Simulation summary

Within DFT (LDA), a neutral vacant Sn site in Sb<sub>2</sub>SnTe<sub>4</sub> [R-3m] (pure-element reservoirs, 28-atom supercell) (remark: doubtful: it includes the strain energy of another functional's geometry) is found to have a defect formation energy of 1.50 eV. Within LAK, a neutral N vacancy (next to 1 Ge and 2 Si) in Ge3Si3N8 [R3] (28-atom cell, from the pure elements) (remark: doubtful: it includes the strain energy of another functional's geometry) is found to have a defect formation energy of 4.40 eV. Within PET-OMat-S (machine-learned potential), Ni2PtFe3 [C2/m] is found to have a ΔH<sub>f</sub> of -0.07 eV/atom. Within DFT-PBEsol, the (100) surface of Ag2HgSiTe4 [I-42m] (12.6 Å film) is found to have a conduction band minimum below the vacuum level of 4.53 eV. Within PBEsol+D3(BJ), an Al<sub>2</sub>AsGaP<sub>2</sub>(11-20) slab [P3m1] (d<sub>slab</sub> = 3.9 Å) is found to have a conduction band minimum below the vacuum level of 3.66 eV. Within DFT-PBE, Si on the N site in baddeleyite-type NOTa (1 out of 8) is found to have a lattice parameter a of 5.165 Å, a b of 5.104 Å, a unit cell dimension c of 5.236 Å, an average distance from the dopant site to its 4 nearest neighbors of 1.951 Å and a change in average atomic volume of 2.969 %. Within DFT-PBE, B on the N site in AlNTi<sub>2</sub> [P6<sub>3</sub>/mmc] (1 out of 8) is found to have a N(E) within ~0.4 eV of E<sub>F</sub> of 0.439 states/eV per atom. an α-cristobalite silica(001) slab (d<sub>slab</sub> = 7.0 Å) was studied in DFT-PBEsol, where its mean nearest-neighbour (NN) spacing equals 1.594 Å, its distance between the top and bottom atomic planes of the slab equals 6.080 Å and its minimum interatomic distance equals 1.529 Å. Sn on the Bi site in Bi<sub>2</sub>Pd [I4/mmm] (-1.2% (001) epitaxial strain, dopant fraction 1/18) was studied in PBE+D3(BJ), where its lattice parameter a equals 3.334 Å, its unit cell dimension c equals 12.79 Å, its average distance from the dopant site to its 13 nearest neighbors equals 3.319 Å and its change in average atomic volume equals -0.573 %. Within HSE06@PBE, Si4O7N [P1] (middle pair) is found to have a computed maximum gap around the Fermi energy of 3.409 eV, a computed HOMO-LUMO energy gap ΔE<sub>HL</sub> of 2.571 eV, a total spin magnetic moment of the cell of 2 Bohr magnetons and a largest local magnetic moment (spin contribution) of 0.289 Bohr magnetons. Within DFT-PBE, an AlGaMgO<sub>4</sub>(11-20) slab [R3m] (d<sub>slab</sub> = 6.3 Å) is found to have a mean nearest-neighbour (NN) spacing of 1.867 Å, a distance between the top and bottom atomic planes of the slab of 5.561 Å and a minimum interatomic distance of 1.791 Å. P on the Se site (next to 1 Pd and 2 Pt) in PdPtSe<sub>4</sub> [P2/m] (1 out of 16) was studied in PBE+D3(BJ), where its N(E) within ~0.4 eV of E<sub>F</sub> equals 0.329 states/eV per atom.